Calculated properties

r²SCAN gives Y₆Ir₅Cu in No. 71 a shear modulus of 47.0 GPa, a Young's modulus of 126 GPa, a Poisson ratio of 0.34, a density of 10.8 g/cm³, a hydrostatic bulk modulus of 127 GPa and a universal anisotropy index of 0.13. r2SCAN+rVV10 predicts that La₈BiSb₅ in No. 82 has a shear modulus of 29.2 GPa, a Young's modulus of 74.0 GPa, a Poisson ratio of 0.27, a density of 7.01 g/cm³, a hydrostatic bulk modulus of 53.4 GPa and a universal anisotropy index of 0.30. r²SCAN gives Sc₆CoRh₂ in No. 69 a shear modulus of 39.0 GPa, a Young's modulus of 99.2 GPa, a Poisson ratio of 0.27, a density of 5.05 g/cm³, a hydrostatic bulk modulus of 67.1 GPa and a universal anisotropy index of 1.1. r2SCAN+rVV10 gives La6AsTe3S2 in C2/m a shear modulus of 36.8 GPa, a Young's modulus of 93.7 GPa, a Poisson ratio of 0.27, a density of 6.24 g/cm³, a hydrostatic bulk modulus of 68.6 GPa and a universal anisotropy index of 2.0. r2SCAN+rVV10 predicts that Ba₃SbP in No. 65 has a shear modulus of 12.4 GPa, a Young's modulus of 32.5 GPa, a Poisson ratio of 0.31, a density of 4.53 g/cm³, a hydrostatic bulk modulus of 29.1 GPa and a universal anisotropy index of 0.75. r2SCAN+U predicts that CaNiMoO(PO₄)₂ in No. 62 has a shear modulus of 42.2 GPa, a Young's modulus of 108 GPa, a Poisson ratio of 0.28, a density of 3.83 g/cm³, a hydrostatic bulk modulus of 72.3 GPa and a universal anisotropy index of 1.7. r²SCAN gives CaCu₃Ga₂ in No. 191 a shear modulus of 45.2 GPa, a Young's modulus of 117 GPa, a Poisson ratio of 0.29, a density of 6.44 g/cm³, a hydrostatic bulk modulus of 91.7 GPa and a universal anisotropy index of 0.41. r²SCAN gives TaNb4Cu4Si4 in I4/m a shear modulus of 111 GPa, a Young's modulus of 281 GPa, a Poisson ratio of 0.26, a density of 8.23 g/cm³, a hydrostatic bulk modulus of 197 GPa and a universal anisotropy index of 0.20.